Calculated properties

## Mg2RhAu4 in I4/mmm, neutral Au antisite on the Mg site (Au_Mg), 28-atom supercell, referenced to the pure elements
PBEsol results
defect formation energy: 1.7 eV

## FeAl6 in Cmcm, Al-site Zn (Zn_Al) (site 2 of 3), 1-in-24 replacement
r2SCAN+rVV10+SOC results
density of electronic states g(E) within roughly 0.4 eV on either side of the Fermi level: 0.296 states/eV per atom